1. LaYMo2O8 [I-4m2]: r2SCAN+rVV10 (remark: doubtful: the cell and its end members may not have kept one structure) ΔE_mix vs. I41/amd LaMoO₄ and I41/amd YMoO₄ 15.28 meV atom⁻¹